Computed values

Y2MgSe4 [No. 227], holes | r²SCAN with spin–orbit coupling | Seebeck coefficient at room temperature and a carrier concentration of 1e+18 cm⁻³ 534 μV K⁻¹ | Seebeck coefficient at room temperature and a carrier concentration of 1e+19 cm⁻³ 337 μV K⁻¹ | Seebeck coefficient at room temperature and a carrier concentration of 1e+20 cm⁻³ 155 μV K⁻¹ | Seebeck coefficient at room temperature and a carrier concentration of 1e+21 cm⁻³ 45 μV K⁻¹
Ca5N2Se2 [No. 12] | DFT-r2SCAN | root-mean-square displacement of Ca along one axis at 0 K 0.053 angstrom | root-mean-square displacement of N along one axis at 0 K 0.064 angstrom | root-mean-square displacement of Se along one axis at 0 K 0.044 angstrom